Computed values

HSE03 gives a sheet of InGaSe2 (remark: doubtful) an ionization potential of 6.3 eV.
PBE+D3 gives a sheet of Bi4Sb2Te9 (-0.5% biaxial strain in its plane) (remark: doubtful) an ionization potential of 5.1 eV.
DFT-LDA gives a nanosheet of AsSbSeTe2 an ionization potential of 4.7 eV.
PBEsol+SOC gives a nanosheet of InGaSe3 (remark: doubtful) an ionization potential of 6.1 eV.
DFT-LDA predicts that a nanosheet of GeSb2S4 (remark: doubtful) has an ionization potential of 6.0 eV.
GGA-PBEsol gives a nanosheet of SnHgSeTe (remark: doubtful) an ionization potential of 4.7 eV.
RPBE predicts that a sheet of HfS2 (-1% uniaxial strain along a shortest lattice vector) has an ionization potential of 6.4 eV.
DFT-LDA predicts that a nanosheet of Sn2SSe3 has an ionization potential of 6.2 eV.
GGA-PBE gives a nanosheet of HfZrO4 (+2% uniaxial strain in its plane, at right angles to a shortest lattice vector, other dimensions held) an ionization potential of 7.7 eV.
HSE03 predicts that a sheet of Cr4S3OBr4 (+0.5% biaxial strain in its plane) (remark: doubtful: the step to a band edge, which was taken from another method's bands, may not hold here) has an ionization potential of 6.9 eV.
GGA-PBEsol gives a nanosheet of In3Al2GaSe6 (+2.25% biaxial strain in its plane) (remark: doubtful) an ionization potential of 6.1 eV.
WC predicts that a nanosheet of As2Se3 (-2.4% uniaxial strain along a shortest lattice vector) has an ionization potential of 5.0 eV.